Simulation summary

formula; symmetry; method; mean electron effective mass [electron masses]
triclinic C₁₁H₈AgN₅O₃; P1̄; r2SCAN+rVV10; 5.40
monoclinic Ba₂MgF₆; P2₁/c; DFT-r2SCAN; 0.54
monoclinic Cs₃TlTh₂Te₆; C2/m; r2SCAN+rVV10; 0.77
Hf2Rh2SbAs; Pm; DFT-r2SCAN; 0.67
monoclinic As₂Te₂O₉; Cc; DFT-r2SCAN; 0.94
MnTiV4O12; C2; r2SCAN+U; 6.80
monoclinic BaHCl₃; P2₁/c; r2SCAN+rVV10; 0.53
CsRbTeF6; P3; DFT-r2SCAN; 4.30
triclinic C₇H₇N₃OS; P1̄; r2SCAN+rVV10; 4.00
monoclinic K₂AuAsS₄; P2₁/m; r2SCAN+rVV10; 0.41
monoclinic C₆H₂₂Cl₇N₄Rh; C2/c; r2SCAN+rVV10; 1.70
monoclinic BiMgCoO₅; P2₁/c; r2SCAN+U; 0.76
orthorhombic Na₂PuF₆; Immm; DFT-r2SCAN; 15.00
trigonal SrV₂SiO₈; P3̄; DFT-r2SCAN; 8.00
triclinic C₁₆H₁₃FO₃S; P1̄; r2SCAN+rVV10; 10.00
LaBi5O9; Cm; DFT-r2SCAN; 1.20
triclinic Dy₂CdGe₄O₁₂; P1̄; DFT-r2SCAN; 0.41
tetragonal Cs₂PdI₆; I4/mmm; r2SCAN+rVV10; 0.19
triclinic C₉H₁₀CoO₉; P1̄; r2SCAN+U+rVV10; 3.30
β-cadmium(II) hydroxide; -; r2SCAN+rVV10; 0.34
orthorhombic tellurium(VI) oxide; Pnna; DFT-r2SCAN; 0.45
monoclinic Cs₂CaCrI₆; C2/m; r2SCAN+U+rVV10; 3.10
rhombohedral Li₃Tl₃CdBr₈; R3̄m; r2SCAN+rVV10; 0.43
LiBaGaAs2; C2/m; DFT-r2SCAN; 0.33
triclinic C₁₁H₁₇FN₈O₃; P1̄; r2SCAN+rVV10; 12.00
Ba3Al2ThO8; P-3m1; DFT-r2SCAN; 0.50
cubic Na₆O(SO₄)₂; Fm3̄m; DFT-r2SCAN; 0.51
monoclinic Na₃DyBi₂Se₆; C2/m; r2SCAN+rVV10; 0.49
monoclinic Sr₂GeS₄; P2₁/m; r2SCAN+rVV10; 0.99
orthorhombic LiCuThSe₃; Cmcm; DFT-r2SCAN; 1.20
monoclinic Cu₃Ga₃Te₄Se₂; Cc; r2SCAN+rVV10; 0.10
SrZrWO6; P-31c; DFT-r2SCAN; 3.30